transition-state theory on rev-vdW-DF2//r²SCAN+rVV10 run on amorphous TiO2 with 4.1 OH per nm², reaction MoOF4 → MoOF3* + F*, 1.46 nm² cell, gas at 10 Pa (remark: this method missed its lab check on sticking probabilities; a lower path may exist; one patch of a glass that a learned potential made; with estimated vibrations) finished: log10 of the rate constant of the reaction from the adsorbed state in s⁻¹ (250 °C) = 7.2
transition-state theory on rev-vdW-DF2//r²SCAN+rVV10 run on Si(100)-(2×1):H with one H per dimer atom, reaction Si-H* + HfCpCl3 → Si-HfCl3* + CpH (HfCpCl3 = trichloro(cyclopentadienyl)hafnium), A = 1.18 nm², P = 10 Pa (remark: this method missed its lab check on sticking probabilities; the saddle may be that of another motion; with estimated vibrations) finished: log10 of the rate constant of the reaction from the adsorbed state in s⁻¹ (250 °C) = -6.5
transition-state theory on optB88-vdW//r²SCAN+rVV10 run on bare ruthenium(0001), reaction [C4H7O]* + Hf(NMe2)4 → NMe2* + [C4H7O]Hf(NMe2)3* (Hf(NMe2)4 = tetrakis(dimethylamido)hafnium) at a full inhibitor layer of butanal (bound by butanal → C4H7O* + ½ H2; 3.8 per nm²), A = 1.57 nm², P = 10 Pa (remark: not checked against measurements; from a constrained structure, not a true saddle; with estimated vibrations) finished: log10 of the rate constant of the reaction from the adsorbed state in s⁻¹ (250 °C) = -4.5
transition-state theory on optB88-vdW//r²SCAN+rVV10 run on amorphous WO3 with an OH density of 4.1 nm⁻², as a model of native W oxide, reaction Ru(tmm)(CO)3 → Ru(tmm)(CO)2* + CO (Ru(tmm)(CO)3 = tricarbonyl(trimethylenemethane)ruthenium) at a full inhibitor layer of trimethoxy(propyl)silane (bound by Si(nPr)(OMe)3 + H* → SiC5H13O2* + CH4O; 2.0 per nm²), A = 1.46 nm², P = 10 Pa (remark: not checked against measurements; an unconfirmed saddle; one patch of a glass that a learned potential made; with estimated vibrations) finished: log10 of the rate constant of the reaction from the adsorbed state in s⁻¹ (250 °C) = -6.8